DFT results

Pb2HfTiO6 (Pmm2) was studied in MACE-MPA-0 (machine-learned potential), where its lowest optical phonon at the zone centre (negative if imaginary) equals -48.38 cm⁻¹. Al5P2As3 (R3m) was studied in GGA-PBEsol, where its lowest optical phonon at the zone centre (negative if imaginary) equals 53.39 cm⁻¹.